Computed values

When Al on Zr's site next to Sc on Hf's site in HfZrO4 [Pc] (polar orthorhombic phase, Hf and Zr in alternate (001) planes, charge -1, spin 1/2, about C1 symmetry, nucleus: Zr with 7 O at 2.01 to 2.41 Å, 2.41 Å from the atom with the most spin) is calculated with r2SCAN on HSE06 geometries (remark: this charge is never the stable one; the isotropic part is numerically unsure by about 3 MHz; the isotropic part lacks core polarization; in a test radical the isotropic part was over 25% off the all-electron value), the isotropic component of the ⁹¹Zr hyperfine tensor is 6.93 MHz.